Calculated properties

Sc3NiCu2Zn3 (P-62m) by r²SCAN -> stiffness matrix element C11 147 GPa, stiffness matrix element C12 74.1 GPa, stiffness matrix element C13 94.6 GPa, stiffness matrix element C33 111 GPa, stiffness matrix element C44 51.0 GPa
Hg3AsSe4I (#186) by r²SCAN+rVV10 -> stiffness matrix element C11 67.9 GPa, stiffness matrix element C12 28.0 GPa, stiffness matrix element C13 17.7 GPa, stiffness matrix element C33 24.6 GPa, stiffness matrix element C44 11.2 GPa
C5H6S4 (#15) by r²SCAN+rVV10 -> stiffness matrix element C44 4.9 GPa, stiffness matrix element C55 8.9 GPa, stiffness matrix element C66 6.9 GPa, stiffness matrix element C15 -0.6 GPa, stiffness matrix element C25 -1.4 GPa, stiffness matrix element C35 4.4 GPa
Sc4NiRh2Ag (#166) by r²SCAN -> stiffness matrix element C11 179 GPa, stiffness matrix element C12 100 GPa, stiffness matrix element C13 92.2 GPa, stiffness matrix element C33 179 GPa, stiffness matrix element C44 39.8 GPa, stiffness matrix element C14 -6.5 GPa